Mg₄Pd₂Zn [P4/mmm] by r²SCAN => optical reflectivity R at 450 nm 74 %, optical reflectivity R at 550 nm 77 %, optical reflectivity R at 633 nm 80 %, optical reflectivity R at 650 nm 81 %
C₂₀H₄₄Li₂N₄ [P1̄] by r2SCAN+rVV10 => average Bader volume of Li 3.6 Å3, average Bader volume of C 8.1 Å3, average Bader volume of N 13.3 Å3, average Bader volume of H 6.9 Å3
AlN₃Sr₃ [P6₃/m] by r²SCAN => shortest Al–N bond length 1.85 angstrom, shortest Sr–N bond length 2.54 angstrom
CuHf₄Mn [P4/mmm] by r²SCAN => average partial charge on hafnium by Bader partitioning 0.58 e, average partial charge on manganese by Bader partitioning -0.77 e, average partial charge on copper by Bader partitioning -1.23 e
Cu₂MgZn₄ [I4/mmm] by r²SCAN => worst-axis resistivity scaling figure of merit ρ0 × λ 14.3 ×10⁻¹⁶ Ω m²
trimanganese diphosphide [C2/m] by r²SCAN => Mn 3d orbital occupancy per atom 5.7, occupied Mn 3d band centre relative to EF -2.92 eV, P 3p orbital occupancy per atom 4.0, occupied P 3p band centre relative to EF -4.65 eV
As₂Pd₄SbSr [P4/mmm], 121Sb Mössbauer spectroscopy by r²SCAN => isomer shift at Sb nuclei (InSb standard) 1.44 mm/s, antimony nuclear quadrupole coupling e²Qq -3.17 mm/s, EFG tensor eigenvalue Vzz for Sb 7.23 ×10²¹ V/m², (Vxx − Vyy)/Vzz at the Sb site 0.00
FeMg₂O₃ [Cm] by r2SCAN+U => formation energy -2.50 eV per atom